Within r2SCAN, C14 Ta₂Ni₃Si is found to have a Curie temperature of 439 K, a mean-field transition temperature TMF of 578 K, a Curie–Weiss temperature of 574 K and a total magnon bandwidth W_mag of 754 meV.

CsSmGeSe₄ (P2₁2₁2₁) was studied in r2SCAN+rVV10, where its occupation n_4p per Se atom equals 4.6 and its centre of gravity of the occupied Se 4p states with respect to the top of the valence band equals -1.76 eV.

Within r2SCAN+rVV10, C₇H₆BNO₂ (Fdd2) is found to have a formation energy from the elements of -0.29 eV per atom.

Within r2SCAN+rVV10, Rb2CeAcTe4 (P2/m) is found to have a dNN(Ce–Te) of 3.23 Å, a dNN(Ac–Te) of 3.32 Å and a dNN(Rb–Te) of 3.63 Å.

Within r2SCAN+rVV10, C14H16Cl2N2O6 (P-1) is found to have a ⟨V_Bader⟩(C) of 7.7 Å³, a ⟨V_Bader⟩(H) of 5.0 Å³, a ⟨V_Bader⟩(O) of 16.1 Å³, a ⟨V_Bader⟩(N) of 13.0 Å³ and a ⟨V_Bader⟩(Cl) of 29.3 Å³.

Within r2SCAN, Ru₂AlAs (P4/mmm) is found to have an absorption cross section per unit volume of a small sphere in water from 400 to 700 nm of 12 μm²/μm³ and an absorption cross section per unit volume of a small sphere in water from 700 to 1350 nm of 7.2 μm²/μm³.

Within r2SCAN, Sc₁₂TiAl₃ (P4/mmm) is found to have a μ_Ti of -1.18 Bohr magnetons.

NiPt₆Ag (P4/mmm) was studied in r2SCAN, where its ħω_p equals 4.87 eV, its RMS Fermi velocity equals 3.90 ×10⁵ m/s, its bulk resistivity × electron mean free path equals 8.89 ×10⁻¹⁶ Ω m², its lowest plasma frequency ωp equals 4.47 eV, its maximum plasma frequency equals 5.05 eV and its ρ0λ along the best axis equals 8.46 ×10⁻¹⁶ Ω m².

TlCuPaS₄ (P2₁/m) was studied in r2SCAN, where its Tl 6s contribution to N(EF) in states per eV per Tl atom equals 0.001, its Tl 6p contribution to N(EF) in states per eV per Tl atom equals 0.007, its Cu 3d contribution to N(EF) in states per eV per Cu atom equals 0.094, its Pa 6d contribution to N(EF) in states per eV per Pa atom equals 0.027, its Pa 5f contribution to N(EF) in states per eV per Pa atom equals 0.26 and its S 3p contribution to N(EF) in states per eV per S atom equals 0.096.

Ag₃(AsF₆)I₂ (C2/m) was studied in r2SCAN + SOC, where its spin splitting of the valence band equals 0.00 meV, its spin-splitting parameter α of the valence band equals 0.00 eV Å, its spin splitting of the conduction band equals 0.00 meV and its conduction band spin splitting parameter αc equals 0.00 eV Å.

TiNb₂ (C2/m) was studied in r2SCAN, where its electric field gradient Vzz at Ti equals -1.18 ×10²¹ V/m², its asymmetry parameter of the electric field gradient at Ti equals 0.32, its absolute value of eQV_zz/h at the titanium nucleus equals 7.08 MHz and its highest nuclear quadrupole resonance frequency of titanium equals 1.50 MHz.

Within r2SCAN, CaRh₂Sb₂ (P4/nmm) is found to have a ħω_p of 3.95 eV, an RMS Fermi velocity of 5.00 ×10⁵ m/s, a bulk resistivity × electron mean free path of 16.5 ×10⁻¹⁶ Ω m², a lowest plasma frequency ωp of 2.50 eV, a maximum plasma frequency of 4.50 eV and a ρ0λ along the best axis of 12.3 ×10⁻¹⁶ Ω m².